Crystal & Case & Method & Remark & Result \\
\hline
freestanding Hf0.5Zr0.5O2 membrane with (100) faces and 4 cation layers, derived from the polar oIII polymorph (Pca2_1) & spontaneous polarization along c, Hf/Zr/Hf/Zr plane sequence, top and bottom surfaces each with 2 H2O added per 26 Å² & HSE06 on r2SCAN+rVV10 geometries & not checked against measurements & ΔE vs. bulk m-phase (P21/c) and free H2O at 0 K 75.8 meV per cation; bulk energy of the parent phase with respect to monoclinic P21/c bulk 66.5 meV per cation \\
free-standing (110) slab of tetragonal (P42/nmc) HfO2 with 6 cation layers & indexed with a = 3.6 Å, b = 3.6 Å, c = 5.2 Å, coverage of 2 H2O per 26 Å² on each surface & LDA on r2SCAN+rVV10 geometries & not checked against measurements; it may have no barrier to the lower form; only metastable & ΔE vs. bulk m-phase (P21/c) and free H2O at 0 K -68.5 meV per cation \\